[transition-state theory on RPBE//r2SCAN+rVV10] hydroxylated α-cristobalite SiO2(101) with 4.9 single silanols per nm², reaction O-Sb(OEt)2* + H2S → O-Sb(OEt)(SH)* + EtOH (co-reactant's ligand exchange; following O-H* + Sb(OEt)3 → O-Sb(OEt)2* + EtOH; the grafted Sb is bonded to one O of the surface), surface supercell of 1.63 nm² (remark: r2SCAN+rVV10 missed its lab check on barriers): log10 of the rate of crossing the barrier in s⁻¹ (from the gas at 1 Torr, per free site, 100 °C) = -5.7, log10 of the rate of crossing the barrier in s⁻¹ (from the gas at 1 Torr, per free site, 200 °C) = -4.2, log10 of the rate of crossing the barrier in s⁻¹ (from the gas at 1 Torr, per free site, 300 °C) = -3.2, log10 of the rate of crossing the barrier in s⁻¹ (from the gas at 1 Torr, per free site, 400 °C) = -2.5
[transition-state theory on rev-vdW-DF2//r2SCAN+rVV10] amorphous Si3N4 with 4.3 NH2 and 4.3 NH per nm², reaction N-H* + InMe3 → N-InMe2* + CH4 (first ligand exchange), simulation cell of area 1.16 nm² (remark: r2SCAN+rVV10 missed its lab check on barriers; its edge-sharing tetrahedra may be unusually reactive; one patch of a glass that a learned potential made): log10 of the rate of crossing the barrier in s⁻¹ (from the gas at 1 Torr, per free site, 200 °C) = 0.9, log10 of the rate of crossing the barrier in s⁻¹ (from the gas at 1 Torr, per free site, 300 °C) = 0.8, log10 of the rate of crossing the barrier in s⁻¹ (from the gas at 1 Torr, per free site, 400 °C) = 0.8, log10 of the rate constant of crossing the barrier in s⁻¹ (from the adsorbed state, 100 °C) = 0.1, log10 of the rate constant of crossing the barrier in s⁻¹ (from the adsorbed state, 200 °C) = 2.9, log10 of the rate constant of crossing the barrier in s⁻¹ (from the adsorbed state, 300 °C) = 4.7